r2SCAN gives δ-Al3Pd2 in P-3m1 (uniaxially strained by -1% along [1-100]) an average Poisson strain of 0.273 %.
PET-MAD-S 1.6 (machine-learned potential) predicts that AlCu3Ga2Te6 in Cm (33% unlike-species pairs, Cm ordering) has an energy difference ΔE with respect to the P31m ordered configuration of 5.035 meV atom⁻¹.
PBEsol gives silver aluminium sulfide (AgAlS2) in P3m1 (uniaxially strained by -1% along [11-20]) an energy difference ΔE with respect to the unstrained lattice of 0.629 meV atom⁻¹ and a uniaxial stress (tension positive) of -1.118 GPa.
N12 predicts that RhTa in Pmma has a mean density of states in a window of roughly ±0.4 eV centred on E_F of 0.837 states/eV per atom.